RPBE//rev-vdW-DF2 predicts that the reaction cyclo[C(C(C)(CH3))CHCHC(CH3)CHCH]* + O* → cyclo[C(C(C)(CH3))CHCHC(CH2)CHCH]* + OH* on Ru(0001) (remark: not checked against measurements) has a reaction energy (each species adsorbed separately) of 0.55 eV.